| crystal | space group | system | method | remark | result |
|---|---|---|---|---|---|
| In5AlP5Bi | P3m1 | - | r²SCAN | - | near-Fermi-level density of states (DOS, window half-width ≈ 0.4 eV) 0.131 states/eV per atom |
| Pt10AlGaAs2 | I4/mmm | in the unit cell of Ni10AlGaAs2 | GGA-PBEsol | - | near-Fermi-level density of states (DOS, window half-width ≈ 0.4 eV) 0.124 states/eV per atom |
| Ti3Mo3CN5 | P3m1 | - | OFR2 | - | near-Fermi-level density of states (DOS, window half-width ≈ 0.4 eV) 0.502 states/eV per atom |
| La6P2SbAs3 | Cm | - | GGA-PBEsol | - | near-Fermi-level density of states (DOS, window half-width ≈ 0.4 eV) 0.224 states/eV per atom |
| Pd3AuIn5Sn3 | Cm | in the unit cell of Cu3AuIn5Sn3 | HSE03 | - | near-Fermi-level density of states (DOS, window half-width ≈ 0.4 eV) 0.305 states/eV per atom |
| FeTi2S4 | F-43m | - | LDA | - | near-Fermi-level density of states (DOS, window half-width ≈ 0.4 eV) 0.924 states/eV per atom; largest local spin magnetic moment μ_spin 2.353 Bohr magnetons |
| Ta2RuCo | P4/mmm | under 12 GPa pressure | WC | - | near-Fermi-level density of states (DOS, window half-width ≈ 0.4 eV) 0.909 states/eV per atom; largest local spin magnetic moment μ_spin 1.083 Bohr magnetons |
| Ir2As5O12 | C2/m | - | MS1 | - | near-Fermi-level density of states (DOS, window half-width ≈ 0.4 eV) 0.339 states/eV per atom; spin polarization near the Fermi level -0.94 %; largest local spin magnetic moment μ_spin 0.344 Bohr magnetons |
| SrMgZnSi2 | I-4 | - | GGA-PBEsol | - | near-Fermi-level density of states (DOS, window half-width ≈ 0.4 eV) 0.280 states/eV per atom; ΔE relative to the I-4m2 configuration 0.882 meV/atom |
| BaSrPdAg3Ga4 | I2_12_12_1 | - | HSE | - | near-Fermi-level density of states (DOS, window half-width ≈ 0.4 eV) 0.429 states/eV per atom |
| FeIr3 | Pm-3m | ε_[110] = +0.75%, uniaxial | OFR2 | - | near-Fermi-level density of states (DOS, window half-width ≈ 0.4 eV) 1.025 states/eV per atom; largest local spin magnetic moment μ_spin 2.662 Bohr magnetons |
| Ni6SiGe | R-3m | - | r²SCAN | - | near-Fermi-level density of states (DOS, window half-width ≈ 0.4 eV) 0.627 states/eV per atom |
| SnSi2 | Pmna | +2% uniaxial strain along [010] | HSE | - | near-Fermi-level density of states (DOS, window half-width ≈ 0.4 eV) 0.088 states/eV per atom |
| FeNi9Zn2 | P4/mmm | -1% (001) biaxial strain | GAM | - | near-Fermi-level density of states (DOS, window half-width ≈ 0.4 eV) 1.008 states/eV per atom; spin polarization near the Fermi level -56.50 %; largest local spin magnetic moment μ_spin 2.986 Bohr magnetons |
| Hf6Co4Cu5Au | Amm2 | - | MS0 | - | near-Fermi-level density of states (DOS, window half-width ≈ 0.4 eV) 0.701 states/eV per atom |
| BaSr3Au4Pb4 | C2/m | - | TPSS | - | near-Fermi-level density of states (DOS, window half-width ≈ 0.4 eV) 0.550 states/eV per atom |
| ScRhSn | Pnma | - | v2-sregTM | - | near-Fermi-level density of states (DOS, window half-width ≈ 0.4 eV) 0.524 states/eV per atom |
| orthorhombic TiNiSi | - | ε_[100] = +1%, uniaxial | r²SCAN | - | near-Fermi-level density of states (DOS, window half-width ≈ 0.4 eV) 0.476 states/eV per atom; E(ε) − E(0) 0.889 meV/atom; uniaxial stress (tension positive) 2.396 GPa |
| ZrTa2Fe3 | P4/mmm | treated as non-magnetic | GGA-PBEsol | - | near-Fermi-level density of states (DOS, window half-width ≈ 0.4 eV) 1.062 states/eV per atom; ΔE relative to the FM-initialized calculation 43.02 meV per Fe atom |
| Ta2Co8NiGa | P3m1 | - | r²SCAN | - | near-Fermi-level density of states (DOS, window half-width ≈ 0.4 eV) 0.999 states/eV per atom; spin polarization near the Fermi level -44.13 %; largest local spin magnetic moment μ_spin 1.925 Bohr magnetons |
| TaNb2MoC4 | P1 | ordered, space group Cm | r2SCAN+SOC | doubtful: the cells may differ in a second way, such as a distortion that only some of them made, so their differences needn't come from the stated change | near-Fermi-level density of states (DOS, window half-width ≈ 0.4 eV) 0.292 states/eV per atom |
| Nb7C2N5 | Immm | Immm ordering, 43% unlike pairs | r²SCAN | - | near-Fermi-level density of states (DOS, window half-width ≈ 0.4 eV) 0.415 states/eV per atom; total energy minus that of the Immm configuration in which 48% of pairs are unlike 1.243 meV/atom |
| WMo2CrC4 | Amm2 | - | r²SCAN | - | near-Fermi-level density of states (DOS, window half-width ≈ 0.4 eV) 0.247 states/eV per atom |
| InGaAlTe4 | I-4 | - | vdW-DF2 | - | near-Fermi-level density of states (DOS, window half-width ≈ 0.4 eV) 0.261 states/eV per atom |